First-principles data

Calculations on a free-standing (-111) film of 6 cation layers cut from monoclinic (P21/c) HfO2 (bare, doped with 1 Zr for Hf per 44 Å² cell, dopants in the outermost cation layer) with LDA on r²SCAN+rVV10 geometries (remark: not checked against measurements) yield a solution energy (taking up monoclinic ZrO2 and giving off monoclinic HfO2) of -0.125 eV per Zr and a ΔE_vac(doped) − ΔE_vac(undoped) with ΔE_vac taken as dopant-side face minus far face of -0.05 eV.